Simulation summary

Task: estimate the PBEsol on HSE06 geometries result for the model's 6 O atoms bonded to three Al and one Zn in the amorphous Al2O3 in a stack of amorphous Al2O3 on ZnO(11-20) (remark: atoms' shifts narrowly missed their lab check; one small model of the interface; includes this model's interface dipole).
Answer: site-averaged O 1s XPS binding energy shift from the mean peak position inside the ZnO (initial-state approximation) -0.46 eV, lowest initial-state O 1s BE shift with respect to the average line position in the ZnO interior -0.83 eV and highest initial-state O 1s core-level shift with respect to the mean in the ZnO interior -0.08 eV

Q: What does r2SCAN+rVV10 give for one Ne atom in densified amorphous SiO2 (at one cell's bottleneck, in a ring of 7 Si and 7 O atoms, centred 2.06 Å from the nearest atom of the undisturbed glass, closest contact Ne to O 2.30 Å, at the transition state) (remark: the glass is a bond-switching model)?
A: The highest harmonic normal-mode frequency of the gas species with the glass network fixed is 350 cm^-1 and the 2nd highest guest harmonic frequency in the frozen-host approximation is 240 cm^-1.

Q: What does r2SCAN+rVV10 give for the etch step *RuO2F + *F → RuO2F2(g) (the Ru is an adatom, and takes F from the terrace) on Ru(0001) at a terrace loading of 1.0 F/nm² (1.01 nm² supercell) (remark: not checked against measurements; a higher saddle may lie on the way; a structure isn't fully relaxed)?
A: The barrier for the reverse step, starting from the adsorbed products is 0.14 eV.

Q: What does binary-encounter-Bethe (BEB) theory on Hartree-Fock orbitals with an ωB97M-V threshold give for gaseous Nb(NtBu)F2 (name: (tert-butylimido)difluoroniobium) (remark: not checked against measurements; Hartree-Fock's electronic state may differ from DFT's)?
A: The σ_ion (total, electron impact, 10 eV) is 0.198 Å², the σ_ion (total, electron impact, 12 eV) is 0.593 Å², the σ_ion (total, electron impact, 15 eV) is 1.68 Å², the σ_ion (total, electron impact, 20 eV) is 5.05 Å², the σ_ion (total, electron impact, 30 eV) is 10.7 Å² and the σ_ion (total, electron impact, 50 eV) is 15.9 Å².

Q: What does HSE06 hybrid DFT give for the Irᵢ defect in diamond cubic elemental silicon in Fd-3m (charge 0, spin 1/2, about Cs symmetry, nucleus: Si with 4 Si at 2.36 to 2.37 Å, 5.95 Å from the atom with the most spin, mean of 2 alike) (remark: the isotropic part lacks core polarization)?
A: The ²⁹Si A-tensor principal component of least magnitude is -8.48 MHz, the median-magnitude eigenvalue of A(²⁹Si) is -8.79 MHz and the largest-magnitude principal component of A(²⁹Si) is -14.6 MHz.

Task: estimate the r2SCAN+rVV10//rev-vdW-DF2 result for the reaction SiF2CH3* → SiFCH3* + F* on Si-terminated tetragonal MoSi2(112) (remark: not checked against measurements).
Answer: ΔE of reaction with adsorbates at infinite separation -0.16 eV

Q: What does transition-state theory on PBE0-D3(BJ) give for the gas-phase reaction GeMe3(NMe2) → GeHMe3 + MeN=CH2 (remark: not checked against measurements)?
A: The log10 of the first-order rate coefficient at the high-pressure limit, in s⁻¹, at 200 °C is -23.4, the log10 of the first-order rate coefficient at the high-pressure limit, in s⁻¹, at 300 °C is -16.9 and the log10 of the first-order rate coefficient at the high-pressure limit, in s⁻¹, at 400 °C is -12.4.

Task: estimate the r2SCAN meta-GGA result for an O atom (bonded to 1 In and 3 Ga; 3.04 Å from the defect) at an O vacancy (charge 0; the missing O was bonded to 1 In and 2 Ga; nearest metals Ga at 1.7 Å, Ga at 1.7 Å, In at 2.5 Å, In at 2.9 Å and Ga at 3.2 Å) in a-InGaO (In:Ga = 1:1) (remark: not checked against measurements; a learned potential made the glass; with the core hole its sign may differ).
Answer: O 1s binding energy shift in the initial-state approximation, relative to the O mean in the pristine film -0.15 eV and O 1s binding energy shift without final-state effects, relative to the same atom in the absence of the defect -0.04 eV